Computed values

Formula; System; Functional; Remark; Shortest bond length O-Al [Å]; Longest bond length O-Al [Å]
clean amorphous Al₂O₃ surface; "surface O atom (bonded to 3 Al; 1.3 Å below the adsorbate-free surface's top heavy atom) beside intact adsorbed acetic acid, areal coverage of 0.90 per square nanometer"; r²SCAN+rVV10; "one small patch, and a learned potential made the glass; at best metastable, as a reacted form is lower"; 1.71; 1.97